{"compound": "MgCu4In", "space_group": "F-43m", "method": "TASK", "remark": "not checked against measurements", "ρ₀λ product (constant mean free path approximation) [×10⁻¹⁶ Ω m²]": 8.80}
{"compound": "perovskite-phase SrTiO3 with 2 yttrium substituted for strontium and 1 strontium vacancy for every 8 formula units", "system": "energetically preferred among the configurations studied, mechanically free, space group No. 25 (Pmm2)", "method": "r²SCAN+rVV10", "remark": "not checked against measurements", "greatest distance of any O atom from its ideal site [Å]": 0.46}
{"compound": "aqueous [Sc(SO4)(H2O)5]⁺", "system": "pentagonal bipyramidal, singlet, ligand bound by 2 sulfuryl O; ligand, in any protonation state: sulfate", "method": "ωB97M-V/SMD//B3LYP-D4 with no outer waters", "Wiberg bond order from Sc to the ligand's sulfuryl O": 0.44, "lowest Sc–O(H2O) WBI": 0.32, "greatest Sc–O_w Wiberg index among the water ligands": 0.36}
{"compound": "hydrogen-transfer step N2H4* + Me-amd* → NH2NH* + HMe-amd* over Ni(111)", "system": "HMe-amd: N,N'-dimethylacetamidine, Me-amd: N,N'-dimethylacetamidinate", "method": "harmonic transition-state theory on rev-vdW-DF2", "remark": "this method missed its lab check on barriers", "base-10 logarithm of the per-site forward rate constant in s⁻¹ at 200 °C and unit coverages": 6.4, "base-10 logarithm of the per-site forward rate constant in s⁻¹ at 300 °C and unit coverages": 7.2, "base-10 logarithm of the per-site forward rate constant in s⁻¹ at 400 °C and unit coverages": 7.8, "log₁₀(k_−1/s⁻¹), reverse step, per site with θ = 1 for each reacting adsorbate, T = 300 °C": 6.9}
{"compound": "p(2×1)-O/Mo(110) (0.5 ML, threefold hollow)", "system": "surface Mo atom (bonded to O and 10 Mo, and to N and C of the adsorbate; 1.1 Å below the adsorbate-free surface's top heavy atom) beside reacted imidazole (split into C3H3N2 (on Mo) and H (on Mo)), areal coverage of 0.89 per square nanometer", "method": "r²SCAN on r²SCAN+rVV10 geometries", "remark": "other products may be lower", "ground-state Bader charge of Mo [e]": 0.57, "Bader atomic charge q(Mo) in the core-hole final state, hole charge counted [e]": 0.13}
{"compound": "reduced-density amorphous InGaZnO4 (ρ = 5.24 g cm⁻³)", "system": "O atom (bonded to 1 In and 2 Zn at 1.90 to 2.05 Å), quenched sample no. 2, free of defects", "method": "r²SCAN", "remark": "such values missed their lab check; a learned potential made the glass; the sign means little, as η is near 1", "C_Q(¹⁷O) [MHz]": -4.84, "electric field gradient asymmetry parameter": 0.97}
{"compound": "surface reaction CCH2CH2CCCHCHC_ads → CCH2CH2C_ads + CCHCHC_ads over Ru(0001)", "method": "rev-vdW-DF2", "r‡(C–C), breaking bond [Å]": 2.22, "transition-state imaginary-mode wavenumber with immobile slab atoms, sign dropped [1/cm]": 132, "net Bader charge of the adsorbate at the transition state [e]": -1.62, "ZPE correction to E_a,fwd [eV]": -0.07}
{"compound": "OH-terminated amorphous HfO2 (6.7 OH nm⁻²)", "system": "reaction SnCl4 → SnCl3* + Cl*, lateral cell area: 1.19 nm²", "method": "r²SCAN+rVV10", "remark": "this method missed its lab check on barriers; one patch of a glass that a learned potential made", "barrier height measured from the adsorbed state [eV]": 0.88, "apparent activation energy relative to the separated reactants [eV]": -1.36}
{"compound": "reaction Ti(CH3CH(CH3)O)2* → Ti(CH3CH(CH3)O)(CH3C(CH3)O)* + H* on Si-terminated C54-TiSi2(111)", "method": "rev-vdW-DF2", "remark": "this method missed its lab check; the barrier may be too low, as DFT didn't follow the whole path", "activation barrier relative to the adsorbed reactant [eV]": 1.18}
{"compound": "V_O in amorphous In-Ga-O (In:Ga = 2:1 at. ratio)", "system": "180-atom supercell, sample 7", "method": "HISS", "remark": "a learned potential made the glass; not checked against measurements", "depth of the thermodynamic transition level ε(+2/0) below the CBM, using the most stable site for each charge [eV]": -0.47}
{"compound": "OH-terminated amorphous SiO2 (4.1 OH nm⁻²)", "system": "reaction O-H* + MoO2Cl2 → O-MoO2Cl* + HCl at a full inhibitor layer of hexamethyldisilazane (bound by SiMe3(NHSiMe3) + H* → SiC3H9* + SiC3H11N; 2.8 per nm²), cell footprint 1.45 nm², gas pressure set to 10 Pa", "method": "transition-state theory on HSE06-D3(BJ)//r²SCAN+rVV10", "remark": "not checked against measurements; one patch of a glass that a learned potential made; the slab has a lower form; with estimated vibrations", "log10 of net reaction events per site per second at 250 °C, disregarding competing reactions": -7.6, "log10 of net reaction events per site per second at 400 °C, disregarding competing reactions": -6.2, "log10 of net reaction events per site per second at 550 °C, disregarding competing reactions": -5.2}
{"compound": "a bilayer of H-MoSTe (Te-Mo-S from the bottom) on WSe2 in AbA BaB stacking", "system": "sites lettered from the bottom, anions in capitals, strained to a common lattice", "method": "rev-vdW-DF2", "remark": "not checked against measurements", "calculated bandgap energy [eV]": 0.9}